Computed values

With rev-vdW-DF2, we obtain for the band of the wag of H bonded to Ge and Si (mixed with the torsion of GeH2 bonded to Ge; one mode per cell) at the reacting site after the step Ge2H6(g) → Ge2H5* + H* (at neighbouring atoms of two dimers in one row (bare Si and bare Si)) on adsorbate-free Si(001)-(2x1) (simulation cell of 2.4 nm²) (remark: not checked against measurements; the product may have lower forms) a surface-normal component of the infrared intensity per cell of 0.9 km/mol.
Calculations on the band of the antisymmetric deformation of CH3 bonded to C (4 modes per cell) at the reacting site before the step O-AlMe(OiPr)* + H2O → O-Al(OH)(OiPr)* + CH4 (earlier: AlMe2(OiPr) monomer binds at O-H and loses Me as CH4) on amorphous InGaZnO4 with a surface OH density of 6.9 nm⁻² (simulation cell of 1.2 nm²) with rev-vdW-DF2 (remark: not checked against measurements; one small patch, and a learned potential made the glass) yield a surface-normal component of the infrared intensity per cell of 5.6 km/mol.
Calculations on the band of the O-H stretch of hydrogen-bonded OH bonded to Si (the 2nd highest in wavenumber of 3 such; one mode per cell) at the reacting site after the step O-SiMe3* + Sn(NMe2)4 → O-Sn(NMe2)3* + SiMe3(NMe2) (earlier: SiMe3(NMe2) binds at O-H and loses NMe2 as HNMe2) on α-cristobalite SiO2(101) with 4.9 single silanols per nm² (1.6 nm² cell) with GGA-PBEsol (remark: not checked against measurements; the product may have lower forms; rough, from few k-points) yield an IR band intensity per simulation cell (sum over both field directions parallel to the surface) of 1600 km/mol.
Calculations on the band of the Mo-Cl stretch of Cl bonded to Mo (one mode per cell) at the reacting site after the step MoO2Cl2 → MoO2Cl* + Cl* on GaAs(110), clean surface (simulation cell of 1.4 nm²) with GGA-PBEsol (remark: not checked against measurements; the product may have lower forms) yield a surface-normal component of the infrared intensity per cell of 38 km/mol.
With rev-vdW-DF2, we obtain for the band of the rock of CH3 bonded to Si (mixed with the antisymmetric Si-C stretch of CH3 bonded to Si; the 2nd highest in wavenumber of 3 such; one mode per cell) at the reacting site after the step SiMe3Cl → SiMe3* + Cl* on TiN(100), clean surface (simulation cell of 1.2 nm²) (remark: not checked against measurements; the product may have lower forms) a surface-normal component of the infrared intensity per cell of 1.2 km/mol.
Calculations on the band of the antisymmetric Mo-O stretch of O bonded to two Al and Mo (mixed with the skeletal bend at Al bonded to six O; 2 modes per cell) at the reacting site after the step O-H* + (O)2MoF4* → (O)3MoF3* + HF (earlier: MoF6 binds at O-H and loses F as HF, then the grafted group loses F as HF to another O-H) on hydroxylated α-Al2O3(0001) surface with 15.3 bridging OH groups per nm² (simulation cell of 1.4 nm²) with GGA-PBEsol (remark: not checked against measurements; the product may have lower forms; less sure, as it couples to atoms that were held; rough, from few k-points) yield an IR band intensity per simulation cell (sum over both field directions parallel to the surface) of 2300 km/mol.
With GGA-PBEsol, we obtain for the band of the Hf-O stretch of OH bonded to two Hf (mixed with the bend of OH bonded to two Hf; 2 modes per cell) at the reacting site after the step O-H* + TaCl5 → O-TaCl4* + HCl on hydroxylated m-HfO2(-111) surface (OH coverage: 2.3 nm⁻² terminal, 2.3 nm⁻² bridging) (simulation cell of 1.3 nm²) (remark: not checked against measurements; the product may have lower forms; less sure, as it couples to atoms that were held; rough, from few k-points) an IR band intensity per simulation cell (sum over both field directions parallel to the surface) of 87 km/mol.
With r2SCAN+rVV10, we obtain for the band of the rock of CH3 bonded to N (mixed with the rock of CH3 bonded to C; the lower in wavenumber of 2 such; 4 modes per cell) at the reacting site after the step Hf(NEtMe)4 → Hf(NEtMe)3* + NEtMe* on clean p(2×2)-reconstructed Ge(100) surface with asymmetric dimers (simulation cell of 1.3 nm²) (remark: not checked against measurements; the product may have lower forms) a surface-normal component of the infrared intensity per cell of 1.1 km/mol.